Simulation summary

| Formula | Case | Functional | Remark | Result |
|---|---|---|---|---|
| (010)-oriented 180° domain boundary in polar orthorhombic ZrO2, space group Pca2_1 | with the tetragonal pattern kept and the polar layers in register, at -1% biaxial strain across the polar axis | r²SCAN+rVV10 | not checked against measurements | σDW 321.9 mJ/m²; areal energy barrier for the whole domain wall to move by one step, oxygen not leaving its cation tetrahedron 49.8 mJ/m²; electric field at which the rigid-wall migration barrier vanishes at 0 K, with oxygen staying inside its cation tetrahedron 3.3 MV/cm; change in polarization across the wall, with oxygen staying in its cation tetrahedron 114.3 μC/cm2; excess thickness due to the domain wall 9 pm |
| wurtzite LiI, 180° domain wall, (11-20) wall plane | the armchair inversion boundary | DFT-r2SCAN | not checked against measurements | σDW 27.1 mJ/m²; domain-wall migration barrier per unit area 29.5 mJ/m²; ΔP between the adjacent domains 43.9 μC/cm2 |
| the 180° domain wall on (21-30) in wurtzite ZnS | an IDB* with a kink every 2½ cells, whose step moves those kinks, at -4% biaxial strain across the polar axis | DFT-PBEsol | not checked against measurements | σDW 238.7 mJ/m²; domain-wall migration barrier per unit area 125.1 mJ/m²; ΔP between the adjacent domains 144.9 μC/cm2 |
| wurtzite Ga0.815Sc0.185N, 180° domain wall, (10-10) wall plane | the zigzag inversion boundary IDB*, one random arrangement of 216 sites | LDA on r²SCAN+rVV10 geometries | not checked against measurements | σDW 254 mJ/m²; mean barrier for sideways motion of the flat domain wall by one step 433 mJ/m² |
| wurtzite Al0.926Mg0.037Zr0.037N, 180° domain wall, (10-10) wall plane | the zigzag inversion boundary IDB*, one random arrangement of 216 sites | HSE06 on r²SCAN+rVV10 geometries | not checked against measurements | σDW 218 mJ/m²; mean barrier for sideways motion of the flat domain wall by one step 472 mJ/m² |
| wurtzite Al0.667Mg0.167Si0.167N, 180° domain wall, (10-10) wall plane | the zigzag inversion boundary IDB*, one random arrangement of 216 sites | HSE06 on r²SCAN+rVV10 geometries | not checked against measurements | σDW 214 mJ/m²; mean barrier for sideways motion of the flat domain wall by one step 599 mJ/m² |
| (110)-oriented 180° domain boundary in polar orthorhombic Hf0.5Zr0.5O2, space group Pca2_1 | with the tetragonal pattern reversed and the polar layers in register, cations ordered in planes that alternate along b | r²SCAN+rVV10 | not checked against measurements | σDW 162.7 mJ/m²; barrier for the whole domain wall to move one step, with oxygen crossing the cation plane 52.0 mJ/m²; field that removes the barrier for the whole wall to move at 0 K (with oxygen crossing the cation plane) 4.5 MV/cm; ΔP across the wall, with O crossing the cation plane 134.1 μC/cm2; excess thickness due to the domain wall -7 pm |
| wurtzite Al0.917In0.083N, 180° domain wall, (10-10) wall plane | the zigzag inversion boundary IDB*, one random arrangement of 216 sites | LDA on r²SCAN+rVV10 geometries | not checked against measurements | σDW 254 mJ/m²; mean barrier for sideways motion of the flat domain wall by one step 564 mJ/m² |
| wurtzite InN, 180° domain wall, (21-30) wall plane | an IDB* with a kink every 2½ cells, whose step moves those kinks, at -4% biaxial strain across the polar axis | DFT-PBEsol | not checked against measurements; one structure has almost no gap | σDW 289 mJ/m²; domain-wall migration barrier per unit area 209.5 mJ/m² |
| 180° domain wall on (11-20) in R3c LiNb0.250Ta0.750O3 | the Y wall, one random arrangement of 220 sites | LDA on r²SCAN+rVV10 geometries | not checked against measurements | σDW 78 mJ/m²; mean barrier for sideways motion of the flat domain wall by one step 27 mJ/m² |
| wurtzite SiC, 180° domain wall, (31-40) wall plane | an IDB* with a kink every 3½ cells, whose step moves those kinks, at +2% biaxial strain across the polar axis | r²SCAN+rVV10 | not checked against measurements | σDW 479.2 mJ/m²; domain-wall migration barrier per unit area 257.5 mJ/m²; field needed to eliminate the energy barrier to moving the whole wall at 0 K 35 MV/cm; ΔP between the adjacent domains 367.2 μC/cm2 |
| (100) boundary between ferroelectric domains with polarizations 180° apart in tetragonal Pb0.667Sr0.333TiO3 | one random arrangement of 180 sites | r²SCAN on r²SCAN+rVV10 geometries | not checked against measurements | σDW 67 mJ/m² |
| wurtzite Ga0.625Sc0.375N, 180° domain wall, (11-20) wall plane | the armchair inversion boundary, one random arrangement of 240 sites | r²SCAN+rVV10 | not checked against measurements | σDW 247 mJ/m²; mean barrier for sideways motion of the flat domain wall by one step 155 mJ/m² |
| head-to-tail 90° (101) wall in oIII-phase (Pca21) HfO2 | a twin that exchanges a and c, by the operation (c,b,a) | DFT-PBEsol | not checked against measurements | σDW 405.8 mJ/m²; areal energy barrier for the whole domain wall to move by one step, oxygen not leaving its cation tetrahedron 191.6 mJ/m²; change in polarization across the wall, with oxygen staying in its cation tetrahedron 75.5 μC/cm2 |
| (010)-oriented 180° domain boundary in polar orthorhombic Hf0.982Si0.018O2, space group Pca2_1 | with the tetragonal pattern reversed and the polar layers in register, which is locally Pbca, one random arrangement of 168 sites | PBEsol on r²SCAN+rVV10 geometries | not checked against measurements | σDW -27 mJ/m²; mean barrier for the wall to move one step, held flat (with oxygen staying in its cation tetrahedron) 489 mJ/m² |
| wurtzite Al0.574Sc0.213Y0.213N, 180° domain wall, (10-10) wall plane | the zigzag inversion boundary IDB*, one random arrangement of 216 sites | HSE06 on r²SCAN+rVV10 geometries | not checked against measurements | σDW 171 mJ/m²; mean barrier for sideways motion of the flat domain wall by one step 231 mJ/m² |
| wurtzite Ga0.685Sc0.315N, 180° domain wall, (10-10) wall plane | the zigzag inversion boundary IDB*, one random arrangement of 216 sites | LDA on r²SCAN+rVV10 geometries | not checked against measurements | σDW 214 mJ/m²; mean barrier for sideways motion of the flat domain wall by one step 342 mJ/m² |
| (010)-oriented 180° domain boundary in polar orthorhombic Zr0.821Ce0.179O2, space group Pca2_1 | with the tetragonal pattern reversed and the polar layers in register, which is locally Pbca, one random arrangement of 168 sites | r²SCAN+rVV10 | not checked against measurements | σDW -17 mJ/m²; mean barrier for the wall to move one step, held flat (with oxygen crossing the cation plane) 272 mJ/m² |
| wurtzite Al0.667Mg0.167Hf0.167N, 180° domain wall, (10-10) wall plane | the zigzag inversion boundary IDB*, one random arrangement of 216 sites | HSE06 on r²SCAN+rVV10 geometries | not checked against measurements | σDW 168 mJ/m²; mean barrier for sideways motion of the flat domain wall by one step 308 mJ/m² |
| wurtzite Zn0.917Be0.083O, 180° domain wall, (11-20) wall plane | the armchair inversion boundary, one random arrangement of 240 sites | r²SCAN+rVV10 | not checked against measurements | σDW 218 mJ/m²; mean barrier for sideways motion of the flat domain wall by one step 137 mJ/m² |
| wurtzite ZnO, 180° domain wall, (11-20) wall plane | the armchair inversion boundary, at +4% biaxial strain across the polar axis | HSE06 on r²SCAN+rVV10 geometries | not checked against measurements | σDW 129.3 mJ/m²; domain-wall migration barrier per unit area 73.2 mJ/m² |
| (010)-oriented 180° domain boundary in polar orthorhombic Hf0.875Ce0.125O2, space group Pca2_1 | with the tetragonal pattern kept and the polar layers in register, one random arrangement of 216 sites | HSE06 on r²SCAN+rVV10 geometries | not checked against measurements | σDW 265 mJ/m²; mean barrier for the wall to move one step, held flat (with oxygen staying in its cation tetrahedron) 38 mJ/m² |
| the 180° domain wall on (11-20) in wurtzite Al0.333Ga0.667N | the armchair inversion boundary, one random arrangement of 240 sites | LDA on r²SCAN+rVV10 geometries | not checked against measurements | σDW 367 mJ/m²; mean barrier for sideways motion of the flat domain wall by one step 336 mJ/m² |
| wurtzite CdSe, 180° domain wall, (31-40) wall plane | an IDB* with a kink every 3½ cells, whose step moves those kinks, at +3% biaxial strain across the polar axis | DFT-r2SCAN | not checked against measurements | σDW 78 mJ/m²; domain-wall migration barrier per unit area 33.6 mJ/m²; ΔP between the adjacent domains 88.5 μC/cm2 |